DFT results

- a-SiO₂ (4.1 OH/nm²), band of the symmetric Si-C stretch of CH3 bonded to Si (one mode per cell) at the reacting site before the step O-H* + O-SiMe2(NMe2)* → (O)2SiMe2* + HNMe2 (earlier: SiMe2(NMe2)2 binds at O-H and loses NMe2 as HNMe2), computational cell 1.5 nm² in area: rev-vdW-DF2 (remark: one small patch, and a learned potential made the glass) mean length of the bonds involved in the stretch 1.863 Å
- O/Ru(0001) at θ = 1/4 ML, hcp hollow sites, (2×2), band of the Mo-Cl stretch of Cl bonded to Mo and Ru (one mode per cell) at the reacting site after the step MoO2Cl2 → MoO2Cl* + Cl*, computational cell 1.0 nm² in area: PBEsol (remark: the product may have lower forms) mean length of the bonds involved in the stretch 2.365 Å
- bare Si(100), with buckled dimers (p(2×2)), band of the symmetric N-C stretch of CH3 bonded to N (mixed with the rock of CH3 bonded to N; the higher in wavenumber of 2 such; 2 modes per cell) at the reacting site after the step HfCp(NMe2)3 → Hf(C5H5)(NMe2)2* + NMe2*, 1.2 nm² cell: rev-vdW-DF2 (remark: the product may have lower forms) mean length of the bonds involved in the stretch 1.457 Å
- aminated monoclinic HfO2(001), with 3.8 bridging NH2 and 3.8 bridging OH per nm², band of the O-H stretch of hydrogen-bonded OH bonded to two Hf (the higher in wavenumber of 2 such; one mode per cell) at the reacting site after the step N-H* + HfCl4 → N-HfCl3* + HCl, 1.1 nm² cell: PBEsol (remark: the product may have lower forms) mean length of the bonds involved in the stretch 1.030 Å
- bare Ir(111), band of the symmetric C-H stretch of CH3 bonded to Al (one mode per cell) at the reacting site before the step Cl* + AlMe2* → AlMe2Cl (earlier: AlMe2Cl monomer dissociates at its bond to Cl), 1.0 nm² cell: PBEsol mean length of the bonds involved in the stretch 1.103 Å
- NH₂/NH-terminated β-Si₃N₄(0001) (6.0 NH₂ nm⁻², 6.0 NH nm⁻²), band of the symmetric N-H stretch of NH2 bonded to Si (one mode per cell) at the reacting site after the step N-H* + HfBr4 → N-HfBr3* + HBr, computational cell 1.5 nm² in area: r2SCAN+rVV10 (remark: the product may have lower forms) mean length of the bonds involved in the stretch 1.012 Å, Cartesian interatomic force constant along the bond 41.6 eV/Å²
- otherwise H-covered Ge(110), band of the Ge-H stretch of GeH bonded to three Ge (one mode per cell) beside the reacting site before the step SiH3CH3(g) → SiH2CH3* + H* (at two bonded surface atoms (bare Ge and bare Ge)), 1.4 nm² cell: rev-vdW-DF2 mean length of the bonds involved in the stretch 1.566 Å
- hydroxylated α-Al₂O₃(0001) surface with 15.3 bridging OH groups per nm², band of the Al-O stretch of OH bonded to two Al (mixed with the bend of OH bonded to two Al; one mode per cell) at the reacting site after the step O-H* + SiPh(OMe)3 → O-SiPh(OMe)2* + MeOH, computational cell 1.4 nm² in area: r2SCAN+rVV10 (remark: the product may have lower forms) mean length of the bonds involved in the stretch 1.806 Å, Cartesian interatomic force constant along the bond 11.5 eV/Å²